Computed values

DFT (PBEsol) gives NbAs [I41md] (-2% biaxial strain in the (001) plane) an out-of-plane strain ε⊥ for the (001) orientation of 2.257 %.

DFT (PBEsol) gives BaSrHf2O6 [P4/mmm] (-1.5% biaxial strain in the (001) plane) an out-of-plane strain ε⊥ for the (001) orientation of 0.702 %.

DFT (PBE) predicts that Cu2S4SnZn [I-42m] (+1.6% biaxial strain in the (001) plane) has an out-of-plane strain ε⊥ for the (001) orientation of -1.954 %.

PBE+D3(BJ) gives AsCl2Fe4P [P4mm] (+1% biaxial strain in the (001) plane) an out-of-plane strain ε⊥ for the (001) orientation of -0.755 %.

r2SCAN meta-GGA predicts that Pb3STe2 [I4/mmm] (+0.8% biaxial strain in the (001) plane) has an out-of-plane strain ε⊥ for the (001) orientation of -0.144 %.

DFT (PBEsol) predicts that BaPd2Sb2 [P4/mmm] (+2% biaxial strain in the (001) plane) has an out-of-plane strain ε⊥ for the (001) orientation of -1.535 %.

DFT (PBEsol) predicts that GdGe2Ru2 [I4/mmm] (-0.5% biaxial strain in the (001) plane) has an out-of-plane strain ε⊥ for the (001) orientation of 0.544 %.

DFT (PBEsol) gives Ruddlesden–Popper KLaO4Ti (-2% biaxial strain in the (001) plane) an out-of-plane strain ε⊥ for the (001) orientation of 2.486 %.